Al5Mg3Sr4 [#194] | DFT (r2SCAN) | reflectance (450 nm): 61 % | reflectance (550 nm): 64 % | reflectance (633 nm): 63 % | reflectance (650 nm): 63 %
Hf3Cu2Al7 [R-3m] | DFT (r2SCAN) | states at the Fermi level: 0.39 per eV per atom
TlHgV2Br8 [P1] | r2SCAN+U+rVV10 | nearest neighbours (V–Br): 2.37 Å | nearest neighbours (Hg–Br): 3.03 Å | nearest neighbours (Tl–Br): 3.34 Å
SrAu3In4 [P4/mmm] | DFT (r2SCAN) (remark: metallic, and in good metals electrons carry most of the heat) | bulk over shear modulus: 3.10 | longitudinal sound speed: 3.21 km/s | transverse sound speed: 1.53 km/s | mean sound speed: 1.72 km/s | Debye temperature: 176 K | minimum lattice thermal conductivity: 0.41 W/(m K)
ordered YAgTe1.5Se0.5 [#8] | r2SCAN+rVV10 | mean Bader basin volume (Ag): 22.7 Å³ | mean Bader basin volume (Y): 15.9 Å³ | mean Bader basin volume (Te): 38.1 Å³ | mean Bader basin volume (Se): 32.4 Å³
AgAsS2 [P21/c] | r2SCAN+rVV10 | field gradient Vzz (As): -18.8 ×10²¹ V/m² | field gradient's asymmetry (As): 0.38 | quadrupole coupling size (As): 141 MHz | highest NQR line (As): 72.3 MHz
MoV2TaO6 [#146] | r2SCAN+U | formation energy: -2.50 eV per atom
Ir2O2F3 [C2/c] | DFT (r2SCAN) | sizes of spin moments (with spin-orbit coupling, Ir): 0.07 μB
K2PdF4 [C2/m] | GW (G0W0 from r2SCAN) | calculated band gap: 6.33 eV
Fe2Mn [#139] | DFT (r2SCAN) | absorption of a small sphere in water (400 to 700 nm): 13 μm²/μm³ | absorption of a small sphere in water (700 to 1350 nm): 3.1 μm²/μm³
α-tin tungstate | DFT (r2SCAN) | mean Bader basin volume (Sn): 20.6 Å³ | mean Bader basin volume (W): 9.0 Å³ | mean Bader basin volume (O): 13.3 Å³
S4N2 [P42nm] | r2SCAN+rVV10 | nearest neighbours (N–S): 1.57 Å | nearest neighbours (S–S): 2.07 Å
Y4As3Se [I4/mmm] | DFT (r2SCAN) | width of hyperbolic range: 0.00 eV | mean interband ε2 from 800 to 2500 nm: 1.0
Pt3TiCa2Si4 [#115] | DFT (r2SCAN) | field gradient Vzz (Ca): 1.00 ×10²¹ V/m² | field gradient's asymmetry (Ca): 0.51 | quadrupole coupling size (Ca): 0.989 MHz | highest NQR line (Ca): 0.206 MHz | field gradient Vzz (Ti): 1.01 ×10²¹ V/m² | field gradient's asymmetry (Ti): 0.00
Ga4Zn3PdBa2 [#115] | DFT (r2SCAN) | resistivity times mean free path along worst axis: 36.2 ×10⁻¹⁶ Ω m²
Pt2Ca3P4 [#12] | DFT (r2SCAN) | mean Bader charge (Ca): 1.45 e | mean Bader charge (Pt): -0.97 e | mean Bader charge (P): -0.60 e
CoNbGe [#62] | DFT (r2SCAN) | mean Bader charge (Nb): 1.16 e | mean Bader charge (Co): -0.39 e | mean Bader charge (Ge): -0.77 e
RuNiScY [#99] | DFT (r2SCAN) | interband ε2 (0.5 eV): 107 | interband ε2 (0.75 eV): 72 | interband ε2 (1 eV): 42 | interband ε2 (1.25 eV): 24 | interband ε2 (1.5 eV): 19 | interband ε2 (2 eV): 13
NbZr3C4 [#65] | DFT (r2SCAN) | nearest neighbours (Nb–C): 2.28 Å | nearest neighbours (Zr–C): 2.32 Å
ScNi3P2 [C2/m] | DFT (r2SCAN) | interband ε2 (0.5 eV): 49 | interband ε2 (0.75 eV): 42 | interband ε2 (1 eV): 37 | interband ε2 (1.25 eV): 26 | interband ε2 (1.5 eV): 21 | interband ε2 (2 eV): 18
PtRh3LaB [#191] | DFT (r2SCAN) | states at the Fermi level per eV per atom of its element (La 5d): 0.35 | states at the Fermi level per eV per atom of its element (La 4f): 0.064 | states at the Fermi level per eV per atom of its element (Rh 4d): 0.91 | states at the Fermi level per eV per atom of its element (Pt 5d): 0.84 | states at the Fermi level per eV per atom of its element (B 2p): 0.33
MnSrN2 [#14] | DFT (r2SCAN) | hole mass (at 8° from c): 0.57 m_e | hole mass (at 8° from the normal to the bc plane): 4.8 m_e | hole mass (along b): 22 m_e
BaRhBi2 [Cmcm] | r2SCAN+rVV10 | colour CIELAB (L*): 74 | colour CIELAB (a*): -1 | colour CIELAB (b*): 8 | colour CIELAB (C*): 8
Ga6B5O15F3 [#176] | r2SCAN + spin-orbit coupling | r2SCAN gap with the coupling: 5.40 eV